According to PBEsol, the band of the bend of CH bonded to two C and Ru (mixed with the skeletal bend at CH bonded to two C and Ru; the 6th highest in wavenumber of 6 such; 5 modes per cell) at the reacting site after the step Si-H* + RuCp2 → Si-Ru(C5H5)* + CpH on Si(100)-(2×1), with one H on each dimer atom (1.2 nm² cell) (remark: not checked against measurements; the product may have lower forms) has an infrared intensity per cell for polarization perpendicular to the surface of 16 km/mol.
According to PBEsol, the band of the antisymmetric deformation of CH3 bonded to Si (18 modes per cell) on a-SiO2 with OSi(CH3)3 and OH surface densities of 2.1 and 2.1 nm⁻² (1.5 nm² supercell) (remark: not checked against measurements; one small patch, and a learned potential made the glass; rough, from few k-points) has a total in-plane IR intensity per cell (both components added) of 69 km/mol.